bare (0001) face of ruthenium, reaction Ru(dmpd)2 → C14H21Ru* + H* (by C-H scission; Ru(dmpd)2 = bis(2,4-dimethylpentadienyl)ruthenium) at a full inhibitor layer of (dimethylamino)trimethylsilane (bound by SiMe3(NMe2) → SiC5H14N* + ½ H2; 1.9 per nm²), 1.57 nm² cell by r2SCAN+rVV10 (remark: an unconfirmed saddle; the inhibitors move aside, over an unknown barrier) -> length of the reacting C–H bond in the transition-state structure 1.49 Å, length of the reacting H–Ru bond in the transition-state structure 1.66 Å, length of the reacting C–Ru bond in the transition-state structure 2.19 Å
bare W(110), reaction Hf(OtBu)4 → C16H35HfO4* + H* (by C-H scission; Hf(OtBu)4 = tetrakis(tert-butoxo)hafnium) at a full inhibitor layer of butanethiol (bound by BuSH → C4H9* + S* + ½ H2; 2.7 per nm²), less one molecule per cell,, 1.48 nm² cell by r2SCAN+rVV10 -> length of the reacting C–H bond in the transition-state structure 1.53 Å, length of the reacting H–W bond in the transition-state structure 1.83 Å, length of the reacting C–W bond in the transition-state structure 2.42 Å